Calculations on K2CdSnS3Se (Cm) with WC (remark: doubtful: it includes the strain energy of another functional's geometry) yield a formation energy of -0.84 eV per atom.
Calculations on Sr2MgP2 (Cmc21) with DFT (r2SCAN) yield a formation energy of -1.24 eV per atom.
With DFT (LDA), we obtain for AgAsMn3 (P-4m2) a formation energy of 0.78 eV per atom.
With DFT (LDA), we obtain for AlMgPd2 (Fm-3m) a formation energy of -0.86 eV per atom.
Calculations on Ac4N2O2Se (C2/m) with TM yield a formation energy of -2.08 eV per atom.
Calculations on AuLi2Zr (Pmm2) with WC yield a formation energy of -0.19 eV per atom.
Calculations on AsCdSSc (R3m) with DFT-PBEsol yield a formation energy of -0.78 eV per atom.
Calculations on GaPd5 (P-62m) with mBEEF (remark: doubtful: it includes the strain energy of another functional's geometry) yield a formation energy of -0.33 eV per atom.
With r²SCAN+D3(BJ)-ATM, we obtain for AlCu2OSe3Tl (P1) a formation energy of -0.65 eV per atom.
With RPA@r²SCAN, we obtain for GeO6Sc2Zn (R3) a formation energy of -2.81 eV per atom.
With DFT-PBEsol, we obtain for Al4As3In3P4 (R3m) a formation energy of -0.35 eV per atom.
Calculations on CoMo4Ru3W2 (Amm2) with SevenNet-l3i5 (machine-learned potential) yield a formation energy of 0.03 eV per atom.
Calculations on FeHf2Mn3 (R-3m) with optB86b-vdW (remark: doubtful: it includes the strain energy of another functional's geometry) yield a formation energy of -0.31 eV per atom.
Calculations on MgSc2Te4 (R-3m) with r²SCAN+D3(BJ) yield a formation energy of -1.29 eV per atom.
With DFT-PBEsol, we obtain for PbZn5 (R32) a formation energy of 0.17 eV per atom.
With r²SCAN+D3(BJ), we obtain for ordered Cs0.5K0.5BiO2 (C2) (remark: doubtful: it includes the strain energy of another functional's geometry) a formation energy of -1.48 eV per atom.